When LiO3Ta (R3c) is measured, the band gap is 4.8 eV. Within GGA-PBE, ferroelectric LiO₃Ta (R3c, no. 161) is found to have a computed E_gap of 3.81 eV.
Within GGA-PBE, the (0001) surface of W4Mo (R-3m) (9.1 Å film) is found to have a DOS within ~0.2 eV of EF of 0.713 states/eV per atom.
Sb substituting for Se in MnSe (C2/m) (under +2% of biaxial strain in the (11-20) plane, 1 in 18) was studied in BLYP (remark: doubtful), where its net spin magnetic moment per cell equals 0.008 μB and its largest local spin magnetic moment μ_spin equals 4.274 μB.
Within WC, a freestanding sheet of BN is found to have an IP of 5.87 eV.
Experiment gives BaO (Fm-3m) a band gap of 3.8 eV. Within r²SCAN, rock salt BaO is found to have a computed E_gap of 2.51 eV.
In experiments on S2Zr (P-3m1), the band gap is 1.82 eV. monoclinic S₂Zr (P2₁/c, no. 14) was studied in PBE0@PBE, where its computed E_gap equals 2.20 eV.
Within optB88-vdW, pyrite PdSe₂ is found to have a DOS within ~0.4 eV of EF of 0.561 states/eV per atom.
the (112̄0) trigonal Hg₃SeTe₂ surface (P3m1, no. 156) (9.0 Å slab) was studied in GGA-PBEsol, where its average nearest-neighbor distance ⟨dNN⟩ equals 2.689 Å, its film thickness (nucleus to nucleus) equals 7.519 Å and its shortest interatomic contact equals 2.601 Å.
A freestanding sheet of Ga₄SSeTe₂ was studied in PET-OMAD-S (machine-learned potential), where its average in-plane Young's modulus Y2D equals 59.74 N/m.
Within HSE, a freestanding sheet of S₂W is found to have a computed widest band gap in the vicinity of the Fermi level of 2.572 eV and a computed energy separation between the highest filled and lowest empty states of 2.572 eV.
The (11-20) surface of In2PAs (R3m) (6.4 Å film) was studied in GGA-PBE, where its computed direct gap Eg,dir equals 0.918 eV.
the (110) Ge surface (d_slab = 6.0 Å, hydrogen termination) was studied in SCAN, where its CBM depth below vacuum equals 3.38 eV.